DFT results

1. Ta4BTe4 [Pbam]: r2SCAN+rVV10 Te 5p PDOS per atom integrated over occupied states 4.3, tellurium 5p band centre (filled states only, Fermi level at zero) -2.85 eV